First-principles data

| crystal | method | remark | ideal work of separation (W_sep) [J/m2] |
|---|---|---|---|
| film of P63/mmc V2AlC(0001) on F-43m BAs(110) | r2SCAN+rVV10 | this method failed a lab check: work of separation | 3.59 |
| film of P63/mmc Ti(0001) on P-3m1 CaI2(0001), fit 2 | r2SCAN+rVV10 | this method failed a lab check: work of separation | 0.530 |